{"compound": "beryllium cadmium telluride Be₃CdTe₄", "space_group": "Cm", "method": "OFR2", "remark": "doubtful: it includes the strain energy of another functional's geometry", "energy of mixing from CdTe and BeTe in the P63mc structure [meV/atom]": 61.70}